Computed values

| crystal | symmetry | case | method | remark | result |
|---|---|---|---|---|---|
| Cd2Sn4Se5Te | P3m1, trigonal | lattice parameters set to Pb2Sn4Se5Te values | r2SCAN | - | mean nearest-neighbor separation 2.858 Å; mean distance d_avg of the 6 nearest atoms from the Cd site 3.028 Å |
| SrFeCoP2 | I-4m2, tetragonal | - | MACE-MPA-0 (machine-learned potential) | - | formation energy per atom -0.84 eV atom⁻¹ |
| LaRh2Pt3 | Cmmm, orthorhombic | - | r2SCAN | - | resistivity ρ at 300 K 21.3 μΩ cm |
| LaZnPO | R-3m, rhombohedral | - | r2SCAN | - | formation energy per atom -2.09 eV atom⁻¹ |
| Ba2FeInO6 | Fm-3m, cubic | - | HSEsol | not the ground state | total magnetic moment per atom 0.30 μ_B/atom |
| BeZn3S2Se2 | Cmm2 | -0.5% biaxial strain in the (001) plane | PET-OMat-S (machine-learned potential) | - | volume per atom 20.2 Å3/atom |
| VCr3B2 | Fmm2 | +0.8% uniaxial strain along [001] | r2SCAN | without LO-TO splitting | highest phonon wavenumber at q = 0 (without LO–TO splitting) 686 1/cm |
| Ga4Se2TeS3 | P1, triclinic | - | PET-OMat-S (machine-learned potential) | - | volume per atom 25.8 Å3/atom |
| Co2RuSi2 | I4/mmm | +1% biaxial strain in the (001) plane | PBEsol+DMFT | - | largest paramagnetic-state d-shell local moment at long times 0.379 μ_B; largest instantaneous d-electron local moment 1.542 μ_B; quasiparticle mass enhancement 1.449 |
| ZnHgSe2 | P-4m2 | - | r2SCAN | - | lattice thermal conductivity at 300 K, averaged over x, y and z 1.840 W/m·K; in-plane (⊥ c) lattice thermal conductivity at 300 K 2.096 W/m·K; c-axis lattice thermal conductivity at 300 K 1.327 W/m·K; isotopically pure lattice thermal conductivity κ_pure at 300 K, averaged over x, y and z 1.856 W/m·K |
| Ce2Fe3CoP4 | C222 | - | MACE-MPA-0 (machine-learned potential) | - | volume per atom 14.6 Å3/atom |
| Ca4LaY3Zn4 | Cm, monoclinic | - | SevenNet-0 (machine-learned potential) | - | volume per atom 28.7 Å3/atom |